Calculated properties

With HSE, we obtain for orthorhombic calcium titanium selenide (Ca2TiSe4) (Cmmm) a calculated electronic band gap of 1.22 eV.